Computed values

At the r²SCAN level, a (1 1 0)-oriented surface of Sr12PbBi5PtSc5O36 [P1] (remark: may be polar) shows a specific surface energy of 1.20 J/m^2.

According to r2SCAN+rVV10, the (010) surface of FeW4(N3)23NBr [P1] has a specific surface energy of 0.09 J/m^2.

According to r²SCAN, a (1 0 0)-oriented surface of TlPb7 [Fm-3m] has a specific surface energy of 0.32 J/m^2.

According to r²SCAN, a (0 1 0)-oriented surface of MgGe3O7 [P-1] has a specific surface energy of 0.99 J/m^2.

According to r2SCAN+rVV10, a (1 1 1)-oriented surface of V2MoRu [Fm-3m] has a specific surface energy of 3.72 J/m^2.

According to r²SCAN, a (1 1 0)-oriented surface of Sc3ZrAs4 [P4/mmm] has a specific surface energy of 0.72 J/m^2.

At the r²SCAN level, a (-1 1 2)-oriented surface of Sc5AsS6 [P1] shows a specific surface energy of 0.59 J/m^2.

According to r²SCAN, the (001) surface of La2Zn2O5 [Pnma] has a specific surface energy of 0.97 J/m^2.

At the r²SCAN level, a (1 -1 0)-oriented surface of NaSr3SiS3 [P-1] shows a specific surface energy of 0.39 J/m^2.

At the r2SCAN+rVV10 level, a (0 0 1)-oriented surface of Nb2Pt9B4 [P4/mmm] shows a specific surface energy of 1.29 J/m^2.

At the r2SCAN+rVV10 level, a (11-23)-oriented surface of BiInF6 [R-3] shows a specific surface energy of 0.43 J/m^2.

According to r²SCAN, the (010) surface of Th5Be4Ga2Ge2Si3 [Cmcm] has a specific surface energy of 1.15 J/m^2.

At the r²SCAN level, a (01-12)-oriented surface of Ba23ZnSb8(BO3)8 [P3m1] shows a specific surface energy of 0.63 J/m^2.

According to r²SCAN, a (1 0 1)-oriented surface of Zr6GeSi [P-4] has a specific surface energy of 1.84 J/m^2.

At the r²SCAN level, a (4 1 1)-oriented surface of La2Ti3O9 [I23] shows a specific surface energy of 0.88 J/m^2.

At the r²SCAN level, the (100) surface of PdSe2 [Pa-3] shows a specific surface energy of 0.26 J/m^2.